Calculated properties

r2SCAN meta-GGA predicts that Ag₆Al (space group R-3) has a lattice parameter a of 7.631 Å and a c-axis lattice parameter of 7.058 Å.
GGA-PBEsol gives a neutral Pt vacancy (12-fold site) in CoPt4Ni3Si4 (space group Pm) (24-atom cell, from the pure elements) a formation enthalpy of 1.32 eV.